First-principles data

* Si₁₀GeCSn₈ (P1): HSE (remark: doubtful: it includes the strain energy of another functional's geometry) mixing enthalpy with respect to Cm Si₅GeSn₄ and Cm Si₅CSn₄ 12.35 meV per atom